With r²SCAN, we obtain for diffusion of the pair of substitutional Cl and a vacancy on Al sites along the coincidence interface of Al3Sc(111) with N-terminated WC-type TaN(0001) (surface cell ratio 1:4, misorientation 0°, ε1 = -1.6% and ε2 = -1.6% in TaN) (remark: this method missed its lab check; an idealized interface) an E_segr vs the same defect in bulk Al3Sc (<0 = bound) of -1.22 eV.

With rev-vdW-DF2, we obtain for an ordered monolayer of the sulfonic acid C4H10O3S (R-SO3H → RSO3* + ½ H2, R = butyl) on bare (110) surface of NiAl (molecular coverage 3.46 nm⁻², 2 per periodic cell) (remark: this kind of calculation missed its lab check; such tilts were far too large) an average inclination of the tails to the substrate normal of 43.5 °.

Calculations on one chlorine atom captured by a single vacancy in wolfram in No. 223 (most stable inequivalent W site, Cl coordinated by 8 W, vacancy formation included, μ_Cl from Cl2 gas) with RPBE on rescaled r2SCAN geometries (remark: not checked against measurements) yield an E_sol (no ZPE) of 4.71 eV and an impurity solution energy after r2SCAN zero-point correction of 4.73 eV.

With harmonic transition-state theory on optB88-vdW//rev-vdW-DF2, we obtain for the reaction Rh(CH2CHCHCH)(Cp)* → Rh(Cp)* + CH2CHCHCH* on Rh(100) (remark: the same calculation in rev-vdW-DF2 missed its lab check on barriers; the barrier may be too low, as DFT didn't follow the whole path) a log10(k_rev/s⁻¹) at 300 °C, per site at unit coverages of 3.3.